Simulation summary

We ran PBEsol on AlGaInN<sub>3</sub> (P3m1, trigonal) (remark: doubtful) and found that its average electronic part of the relative permittivity is 6.798, its mean phonon thermal conductivity κ<sub>ph</sub> at a temperature of 300 K is 63.42 W/(m·K), its lattice thermal conductivity perpendicular to the c axis at 300 K is 75.19 W/(m·K), its c-axis lattice thermal conductivity at 300 K is 39.87 W/(m·K), its average lattice thermal conductivity of the isotopically pure crystal at 300 K is 65.06 W/(m·K) and its directionally averaged long-wavelength refractive index is 2.607.
We ran r2SCAN on Cd<sub>2</sub>MgSe<sub>3</sub> (Cmc2<sub>1</sub>, orthorhombic) and found that its average electronic part of the relative permittivity is 5.466 and its directionally averaged long-wavelength refractive index is 2.338.